Computed values

formula & space group & theory & incompressibility [GPa] \\
\hline
SrBiFeTiO6 & R3, no. 146 & r2SCAN+U & 122 \\
TlYTe4 & P4/nbm, no. 125 & DFT-r2SCAN & 33 \\
Y12Ni6In & Im-3, no. 204 & DFT-r2SCAN & 60 \\
calcium hexafluoroplatinate (CaPtF6) & R-3, no. 148 & r2SCAN+rVV10 & 31 \\
Ca2CuSi & R3m, no. 160 & DFT-r2SCAN & 31 \\
Pr2Pd3Ge5 & Ibam, no. 72 & DFT-r2SCAN & 109 \\
promethium(III) sulfide (Pm2S3) & R-3c, no. 167 & DFT-r2SCAN & 69 \\
KSmGeSe4 & P21, no. 4 & DFT-r2SCAN & 22 \\
ScInTe3 & R3m & r2SCAN+rVV10 & 30 \\
PbY2O2 & I4/mmm, no. 139 & r2SCAN+rVV10 & 69 \\
skutterudite Ge3Ir2S3 & - & DFT-r2SCAN & 134 \\
orthorhombic GdTiO3 & - & r2SCAN+U & 188 \\
CsK(ClO4)2 & R-3m & DFT-r2SCAN & 16 \\
Hg3Te2Se & Imm2, no. 44 & DFT-r2SCAN & 43 \\
PrPtSn & P-62m, no. 189 & DFT-r2SCAN & 107 \\
Li2Cu3Ge & R-3m, no. 166 & DFT-r2SCAN & 83 \\
YMn8Fe4 & Cm, no. 8 & DFT-r2SCAN & 81 \\
BiSb3Se6 & P21/m, no. 11 & r2SCAN+rVV10 & 28 \\
Sr2RhC2 & P-3m1, no. 164 & DFT-r2SCAN & 68 \\
Cu2In2Te3S & C2, no. 5 & r2SCAN+rVV10 & 57 \\
KNiAsO4 & R-3, no. 148 & r2SCAN+U & 69 \\
distrontium rhodate (Sr2RhO4) & I41/acd, no. 142 & DFT-r2SCAN & 134 \\
Y4P3S & R-3m & r2SCAN+rVV10 & 93 \\
CuNbO3F & P-1 & r2SCAN+U+rVV10 & 101 \\
Fe5B2 & C2/c, no. 15 & r2SCAN+rVV10 & 203 \\
MgSb2O6 & P42/mnm & DFT-r2SCAN & 187 \\
InSiS & R-3m, no. 166 & r2SCAN+rVV10 & 41 \\
Mg3ZnGa3 & C2/m & DFT-r2SCAN & 59 \\
RbNaCd3O4 & Cm, no. 8 & DFT-r2SCAN & 63 \\
Sc9Sn3N2 & P-3m1, no. 164 & DFT-r2SCAN & 96 \\
ThNbSi3 & P63/mmc, no. 194 & DFT-r2SCAN & 140 \\
infinite-layer NdNiO2 & - & DFT-r2SCAN & 169 \\